Calculated properties

According to rev-vdW-DF2, GeTe (P63/mmc) has a ΔE relative to the B1 phase of 54.20 meV atom⁻¹.

At the GGA-PBE level, AlInYN3 (I4mm) (pressure: 5 GPa) shows a computed smallest direct gap of 1.054 eV.